## PbErCuSe₃ (Pnma)
HSE06 with spin-orbit coupling where it matters, at 300 K results
remark: without spin-orbit coupling
HSE06 density-of-states hole mass mdh: 2.00 m0

## MgTa₂O₆ (P4₂/mnm)
r2SCAN meta-GGA results
electronic dielectric constant: 4.69
wavenumber of the lowest optical phonon at the Γ point: 24 cm-1
highest Γ-point phonon frequency including LO–TO splitting: 890 cm-1

## (010)-oriented HgAu₂GeSe₃S surface (Cm)
r2SCAN+rVV10 results
electron affinity Eea calculated with a semilocal XC functional: 5.19 eV
ionization energy (IE) calculated with a semilocal XC functional: 5.65 eV

## K₆OI₄ (R3̄c)
r2SCAN meta-GGA results
enthalpy of formation: -1.58 eV per atom

## (001)-oriented Ba₇TiW₈O₃₂ surface (I4̄)
r2SCAN meta-GGA results
surface energy: 0.40 J m⁻²

## (110)-oriented VMo₂O₆ surface (P4₂/mnm)
r2SCAN+rVV10 results
work function φ: 5.15 eV

## Bi₂O₂Se (I4/mmm)
DD-r2SCANH with spin-orbit coupling results
smallest vertical gap relative to the band gap Eg, both from DD-r2SCANH: 0.85 eV

## HfSiP (P4/nmm)
r2SCAN+rVV10 results
magnetic moment: 0.00 μB/atom